Ni2Pd2Sn3 (#38), lattice fixed to that of Ni2Cu2Sn3
functional: DFT (r2SCAN)
bulk modulus B: 140 GPa

C2H3AuClN (#11), at a pressure of 2 GPa
functional: GW (G0W0@r2SCAN)
calculated min. direct gap: 5.301 eV

Ni3Sn2In (#63)
functional: PET-OMat-S (machine-learned potential)
remark: without LO-TO splitting
highest Γ-point phonon frequency: 251 cm⁻¹

IrNi3 (#12)
functional: PBEsol+DMFT
highest long-lived on-site d-electron moment in the paramagnetic (PM) phase: 0.242 μB
largest equal-time local magnetic moment of any d shell: 1.054 μB
m*/m_band: 1.659